Computed values

At the EAM (force field) level, Co6NiPd (Pmm2, No. 25) shows an energy of mixing from Co3Ni and Co3Pd in the P-6m2 structure of 4.864 meV/atom.